DFT results

| formula | case | theory | remark | initial-state oxygen 1s core-electron binding energy minus its mean value in the film without defects [eV] | initial-state O 1s core-level shift (CLS) from the same atom's binding energy in the pristine structure [eV] |
|---|---|---|---|---|---|
| low-density a-InGaZnO$_4$ model with ρ = 4.75 g·cm⁻³ | O atom (of a hydroxyl; neighbours Ga at 1.82 Å (which has 4 O), In at 2.24 Å (6 O); H at 1.006 Å; 1.01 Å from the defect) at interstitial H (charge -1; as a hydroxyl; nearest metals Ga at 2.4 Å, In at 2.5 Å, In at 2.6 Å, In at 2.8 Å and Ga at 3.0 Å) | r2SCAN | not checked against measurements; a learned potential made the glass; it may ionize in a larger cell; metals trap two of the electrons, and in HSE06 such forms are almost never as stable as charge +1; without the cell's charged background, about 0.2 eV higher per unit of positive charge; with the core hole its sign may differ | 0.27 | 0.39 |